Calculated properties

Task: estimate the LDA result for orthorhombic Cu4CdCaO6 in No. 25 ((100) in-plane biaxial strain of -1.5%).
Answer: average DOS within approximately ±0.4 eV of the Fermi level 0.286 states/eV per atom

Q: What does optPBE-vdW give for monoclinic Pd2YLa in No. 6?
A: The average DOS within approximately ±0.4 eV of the Fermi level is 0.722 states/eV per atom.

Q: What does HSE06 give for tetragonal NbZrGe in No. 139?
A: The average DOS within approximately ±0.4 eV of the Fermi level is 0.419 states/eV per atom and the highest zone-center phonon frequency of the computed cell is 293.7 cm-1.

Q: What does PBEsol give for Sc4TiVCo6 in C2/m?
A: The average DOS within approximately ±0.4 eV of the Fermi level is 0.871 states/eV per atom, the spin polarisation in the vicinity of the Fermi level is 7.49 %, the G_Hill is 43.35 GPa, the Hill-averaged Young's modulus is 117.8 GPa, the maximum atom-resolved spin moment is 0.547 Bohr magnetons and the Poisson's ratio from the Hill-averaged bulk and shear moduli is 0.359.